Simulation summary

PBEsol predicts that an indium atom occupying a silicon lattice site (In_Si) in L21 Co2MnSi (1 of 8 replaced) has a cell parameter a of 5.601 angstrom, a doped-site bond distance d_avg, averaged over the 8 nearest neighbours of 2.532 angstrom and a volume change per atom of 2.228 %.
HSE06@PBE gives the (100) surface of YNbO4 in P21 (15.3 Å film) an electron affinity χ of 3.5 eV.
PBEsol gives cubic ordered Mg0.25Cd0.75O in Pm-3m (remark: doubtful: the cell and its end members may not have kept one structure) a ΔH_mix relative to MgO (Fm-3m) and CdO (Fm-3m) of 87.77 meV/atom.
PBE+D3(BJ) predicts that ZrTiSn2S8 in P3m1 has a formation energy per atom of -1.0 eV/atom.
PBEsol predicts that the neutral phosphorus vacancy (V_P) (next to 3 Al and 1 Ga) in trigonal ordered Al0.5Ga1.5NP in P3m1 ((0001) biaxial strain ε = +2.4%, 32-atom cell, relative to the pure elements) has a defect formation energy of 2.5 eV.
PET-MAD-S 1.6 (machine-learned potential) predicts that monoclinic In2Al5AsSbP5 in Cm has a V/N of 23 Å³ per atom.
PBE predicts that a (100)-oriented slab of TiMoSi2 (thickness ≈ 8 Å, indices referred to the ordered cell) has an E_vac − EF of 4.3 eV.
r2SCAN predicts that the orthorhombic V3GeN (110) surface in Cmcm (film 5.7 angstroms in thickness) has an E_vac − EF of 3.9 eV.
PBE gives a (10-11)-oriented slab of antimony (film thickness ~11 Å) a cell parameter a of 4.377 angstrom, a b-axis lattice constant of 8.066 angstrom, a ⟨dNN⟩ of 2.968 angstrom and a height difference Δz between the highest and lowest atoms of 8.963 angstrom.
optB88-vdW gives a sheet of InSbTe3 in R3m (2 layers) (remark: doubtful: the gap is so narrow that the bands may be crossed or inverted) a calculated lowest direct bandgap of 0.626 eV.
PBE+D3(BJ) predicts that a bromine atom occupying a sulfur lattice site (Br_S) (site 2 of 2) in trigonal Pt3S2Se4 in P3m1 (1 of 8 replaced) has an electronic density of states near the Fermi level (within about 0.4 eV) of 0.267 states/eV per atom.
PET-OMat-S (machine-learned potential) gives rhombohedral CdNiSe2 in R3m (remark: without LO-TO splitting) a highest-frequency Γ mode without LO–TO splitting of 226 cm-1.
PBE+D3(BJ) gives an ultrathin sheet of trigonal In2GaSe4 in P3m1 (1-layer slab) an electronic density of states near the Fermi level (within about 0.2 eV) of 0.439 states/eV per atom.
LDA gives a palladium atom occupying a gold lattice site (Pd_Au) in δ-AuSn (6.25% Pd doping) an electronic density of states near the Fermi level (within about 0.4 eV) of 0.306 states/eV per atom.
PET-OMat-S (machine-learned potential) predicts that monoclinic ordered Cs0.5Li0.5AuS in C2/m has an incompressibility of 10 GPa.
HSE06 gives an arsenic atom occupying a selenium lattice site (As_Se) in trigonal Sn3S4Se2 in P-3m1 (1 of 8 replaced) a calculated energy gap between occupied and unoccupied states of 0.000 eV and a maximum atom-resolved spin moment of 0.234 μ_B.